When Y3CuO5 (P21/m) is calculated with r2SCAN+rVV10, the density is 5.01 g cm⁻³, the energy relative to competing phases is 40 meV per atom and the cohesive energy per atom is 6.81 eV/atom.
When Sr3BiMnFeSb2O12 (Cc) is calculated with HSE, the average altermagnetic spin splitting (HSE06) is 0.066 eV.
Measurements on SiC (F-43m) find a shear modulus of 168 GPa (β, ZnS type) and a Young's modulus of 420 GPa (β). When 3C-silicon carbide is calculated with r²SCAN, the elastic shear modulus is 203.2 GPa and the Young's modulus E is 470 GPa.
When MgGe2Se5 (C2221) is calculated with r2SCAN+rVV10, the density is 4.67 g cm⁻³, the energy relative to competing phases is 49 meV per atom, the cohesive energy per atom is 3.49 eV/atom and the electronic density of states at the Fermi level N(EF) is 0.04 per eV per atom.
We ran r2SCAN+rVV10 on ZnGeSb2 (P21/c) and found that its calculated bandgap energy is 0.00 eV.
When Cu15CoFe2Sc18O39 (P-62m) is calculated with r2SCAN+U (remark: the magnetic order is undecided), the maximum magnetic moment on an individual atom is 3.79 μ_B and the magnetization is 0.02 T.
We ran r2SCAN+rVV10 on Ag4Se (I4/m) and found that its formation energy per atom is -0.01 eV/atom.
We ran HSE on double perovskite La2MgSnO6 and found that its calculated bandgap energy is 5.81 eV.
We ran r2SCAN+U+rVV10 on Bi2FePdO6 (Pc) and found that its density is 8.74 g cm⁻³ and its energy relative to competing phases is 34 meV per atom.
When Ti5W3In2 (P4/mmm) is calculated with r²SCAN, the formation energy per atom is -0.17 eV/atom.
When MgGeP2 (sphalerite, F-43m) is measured, the band gap is 2.0 eV. We ran HSE06, with r2SCAN's spin-orbit correction on chalcopyrite magnesium germanium phosphide (light: 450, lifetime: 1, gap: HSE06, bands: semilocal) and found that its calculated bandgap of the PV cell absorber is 2.10 eV.
When Ho2Cr2O7 (P1) is calculated with r2SCAN+U (remark: 4f moments left out), the maximum magnetic moment on an individual atom is 1.74 μ_B, the magnetization is 0.37 T and the energetic preference for ferromagnetism over the lowest-lying alternative ordering is 3 meV per magnetic atom.